First-principles data

hexagonal PuCl₃ [#176], (0001) face, 4.2 Å thick layer by PBEsol (remark: doubtful) -> average DOS within approximately ±0.2 eV of the Fermi level 1.906 states/eV per atom, degree of spin polarisation around EF 100 %
cubic RbK₂P [#225], substitutional arsenic impurity at the phosphorus site, 1 of 8 replaced by rMS-RPBEl -> substitution energy E_sub -0.45 eV
tetragonal BaIr₂As₂ [#139], (100) face, 8.1 Å thick layer by HISS+SOC -> average DOS within approximately ±0.2 eV of the Fermi level 0.177 states/eV per atom
orthorhombic YIrZn [#63] by vdW-DF -> average DOS within approximately ±0.4 eV of the Fermi level 0.477 states/eV per atom
half-Heusler YbPdBi by BLYP -> average DOS within approximately ±0.2 eV of the Fermi level 0.783 states/eV per atom, mean magnitude of the group velocity on the Fermi surface 4.175 10⁵ m/s
orthorhombic WO₃ [#57] by r2SCANh -> calculated largest gap near EF 2.512 eV, calculated energy gap between occupied and unoccupied states 2.512 eV [observed: WO3 (P21/c): band gap 2.7 eV (indirect)]
CoNi2Se4 [C2/m], (010) surface, 3.6 Å film by r2SCAN -> average nearest-neighbour interatomic distance 2.263 angstrom, geometric slab thickness excluding atomic radii 2.140 angstrom, minimum interatomic distance 2.252 angstrom
tetragonal HfTaC₂ [#129], (101) face, 9.0 Å thick layer by r2SCAN -> average nearest-neighbour interatomic distance 2.135 angstrom, geometric slab thickness excluding atomic radii 8.116 angstrom, minimum interatomic distance 1.984 angstrom